First-principles data

| Formula | Space group | Case | Theory | Result |
|---|---|---|---|---|
| Cu3PSe4 | Pmn21 | -2% biaxial strain in the (001) plane | DFT-r2SCAN | energy relative to the unstrained structure 7.899 meV/atom; mean in-plane normal stress in the tension-positive convention -3.027 GPa |
| A7 P | - | -2% biaxial strain in the (0001) plane | DFT (LDA) | density of states N(E) averaged over approximately EF ± 0.2 eV 0.205 states/eV per atom; average Fermi velocity 6.953 10⁵ m/s |